Crystal & Space group & System & Theory & Remark & Result \\
\hline
c-Zr3N4 & I-43d & Ca interstitial & r2SCAN & may include the filling of a band, for that concentration alone, with the framework broken & Ca–host binding energy for a single guest atom 0.37 eV \\
SnGa4Sb2Te & I-42m & Ca interstitial & r2SCAN+rVV10 & may include the filling of a band & Ca–host binding energy for a single guest atom -0.37 eV; intercalation voltage for one added Ca atom -0.19 V \\